First-principles data

monoclinic SrAgO2 (C2/m, #12) (uniaxial [001] strain of +1.2%) was studied in r²SCAN, where its ΔE vs. the undeformed cell equals 0.612 meV atom⁻¹ and its stress along the uniaxial loading direction (positive for tension) equals 1.059 GPa.
trigonal W2Mo2S7Se (P3m1, #156) was studied in rVV10 (remark: without LO-TO splitting), where its maximum zone-center phonon frequency (no LO-TO splitting) equals 442 1/cm.
Within MACE-MPA-0 (machine-learned potential), cubic Hf3InN4 (Pm-3m, #221) is found to have an atomic volume of 11.9 A^3/atom.
Within HISS+SOC, tetragonal Cu4TiTe4 (I-42m, #121) (uniaxial [110] strain of +0.75%) is found to have a calculated min. direct gap of 1.883 eV.
rhombohedral InAl3AsSb3 (R3m, #160) was studied in optB88-vdW (remark: doubtful: it includes the strain energy of another functional's geometry), where its heat of formation equals -0.23 eV atom⁻¹.
orthorhombic TiWCoCu (Pmmm, #47) was studied in GGA-PBEsol, where its atomic volume equals 13.0 A^3/atom.
Within r2SCAN+D3(BJ), hexagonal SbSeCl (P63mc, #186) is found to have an atomic volume of 28.0 A^3/atom.
Ba2SrIn (P4/mmm) was studied in rev-vdW-DF2, where its θD from the mean sound velocity equals 134.4 K.
Within vdW-DF3-opt1, tetragonal MgAg2TiS4 (I-42m, #121) is found to have a direction-averaged hole mass mh (harmonic mean) of 2.138 m₀.
Within SevenNet-l3i5 (machine-learned potential), tetragonal RhSi2 (I4/mcm, #140) is found to have an atomic volume of 14.2 A^3/atom.
tetragonal Au2InAlSe4 (I-4, #82) was studied in TM (remark: doubtful: it includes the strain energy of another functional's geometry), where its heat of formation equals -0.26 eV atom⁻¹.
Within GAM, tetragonal CrCu2ScN (P4/mmm, #123) (remark: doubtful) is found to have a max. Γ phonon freq. (computed cell) of 580.6 1/cm.
MoAs2 (Pa-3) was studied in DFT-LDA, where its net magnetic moment μ equals 0.66 μB/atom.
Mg3RhAg2 (P4/mmm) was studied in r²SCAN, where its intrinsic resistivity at 300 K equals 5.5 μΩ·cm.
GaAlAs2 (Pmm2) (on the lattice of GaAlP2) was studied in r²SCAN, where its εs equals 10.6.
orthorhombic Cs2Cu2Cl2IBr (Amm2, #38) was studied in DD-RSH-CAM, where its calculated band gap equals 5.23 eV.
FeGa2Si (P63/mmc) (-1.2% biaxial strain in the (0001) plane) was studied in PET-OMat-S (machine-learned potential) (remark: without LO-TO splitting), where its maximum zone-center phonon frequency (no LO-TO splitting) equals 388 1/cm.
Within BEEF-vdW, cubic HgO2 (Pa-3, #205) (under an applied pressure of 15 GPa) (remark: without LO-TO splitting) is found to have a maximum zone-center phonon frequency (no LO-TO splitting) of 813 1/cm.
Within PET-MAD-S 1.6 (machine-learned potential), cubic perovskite BaMoO3 (Pm-3m) (+1.2% biaxial strain in the (001) plane) is found to have a ΔE vs. the undeformed cell of 3.716 meV atom⁻¹ and a half-trace of the in-plane stress tensor (compression negative) of 3.645 GPa.
Within GGA-PBEsol, monoclinic InGa2Te2 (Cm, #8) is found to have a density of states N(E) averaged over approximately EF ± 0.4 eV of 0.326 states/eV per atom, a max. Γ phonon freq. (computed cell) of 144.3 1/cm and an alloy formation enthalpy from the R-3m parent compounds In3Te2 and Ga3Te2 of 4.284 meV atom⁻¹.
Within r2SCAN+rVV10, CdHgS2 (Pmc21) is found to have a calculated band gap of 0.68 eV.
Within evGW0@PBEsol, trigonal In2GaAl3Sb6 (P31m, #157) is found to have a calculated min. direct gap of 0.983 eV.
Within r2SCAN+D3(BJ), hexagonal AgF2H (P63/mmc, #194) (strained +4.5% in shear between [1-100] and [0001]) is found to have a ΔE vs. the undeformed cell of 0.099 meV atom⁻¹ and a shear stress τ of 0.056 GPa.
chalcopyrite CuAlS2 (uniaxial [001] strain of +2%) was studied in mBEEF, where its ΔE vs. the undeformed cell equals 1.288 meV atom⁻¹ and its stress along the uniaxial loading direction (positive for tension) equals 1.100 GPa.